Computed values

- Ti2AlC MAX phase (P63/mmc), Ir substituting for Al, 25% Ir: r2SCAN DOS within ~0.4 eV of E$_F$ 0.446 states/eV per atom
- Sr2Ag4SnGe3 (C222), Pb substituting for Ag (site 1 of 3), 1 in 12: HSEsol DOS within ~0.4 eV of E$_F$ 0.300 states/eV per atom
- rhombohedral Sb: LDA (remark: doubtful) DOS within ~0.4 eV of E$_F$ 0.177 states/eV per atom
- triclinic MgAu$_8$Al$_2$ (No. 2), substitutional Ga impurity at the Al site, 1 of 6 replaced: r²SCAN+SOC DOS within ~0.4 eV of E$_F$ 0.239 states/eV per atom
- trigonal AgSbTe$_2$ (No. 164), neutral Ag antisite on the Sb site (site 1 of 2), supercell size: 36 atoms: PBEsol DOS within ~0.4 eV of E$_F$ 0.454 states/eV per atom
- tetragonal Ba$_2$SrMg (No. 123), substitutional Ca impurity at the Mg site, 1 of 8 replaced: optPBE-vdW DOS within ~0.4 eV of E$_F$ 1.354 states/eV per atom
- TiRuSi (Pnma), neutral Ti-on-Si antisite, 24-atom cell: rMS-RPBEl (remark: doubtful: the average over energy may be far from the value at the Fermi level itself, and can even change the other way) DOS within ~0.4 eV of E$_F$ 0.566 states/eV per atom
- tetragonal YGa$_5$Al (No. 123), substitutional Ca impurity at the Y site, with 16.7% calcium: r²SCAN+SOC (remark: doubtful: the k-mesh, or the interpolation on it, may be too coarse) DOS within ~0.4 eV of E$_F$ 0.324 states/eV per atom